Computed values

Crystal & Symmetry & Functional & E$_{form}$ [eV/atom] \\
\hline
CsRbSeO$_{4}$ & P3m1 & DFT-r2SCAN & -1.54 \\
Sn$_{2}$PS & R-3m & DFT-r2SCAN & -0.17 \\